First-principles data

According to DFT-PBE, TaGe (F-43m) has an electronic DOS in a window of about ±0.2 eV centered on the Fermi energy of 0.837 states/eV per atom, a Fermi-surface average of vF of 3.759 10⁵ m/s, a c11 of 98.14 GPa, a c12 of 84.59 GPa and a c44 of -11.44 GPa. At the rSCAN level, L10 NiZn (P4/mmm) shows an electronic DOS in a window of about ±0.2 eV centered on the Fermi energy of 0.286 states/eV per atom and a Fermi-surface average of vF of 7.913 10⁵ m/s.